Calculated properties

Ti4N5 (I4/m), interstitial F
functional: r2SCAN
net spin moment change of the simulation cell after inserting one fluorine atom: 0.00 Bohr magnetons